First-principles data

We ran DSH on Al₂SnS in I4̄2d, #122 and found that its computed smallest direct gap is 1.854 eV.

We ran CAM-B3LYP on Hf4TiS6Se4 in P3m1 (+1% uniaxial strain along [1-100], other dimensions held) and found that its computed smallest direct gap is 3.452 eV.

When ordered InP₀.₅As₀.₅ in C2/m, #12 is calculated with PBEsol+D3(BJ) (remark: doubtful: the gap is so narrow that the bands may be crossed or inverted), the computed smallest direct gap is 0.054 eV.

When SrNiTeO₆ in P312, #149 (biaxial ε_∥ = +2.4%, (0001) plane) is calculated with HSE06, the computed smallest direct gap is 3.107 eV.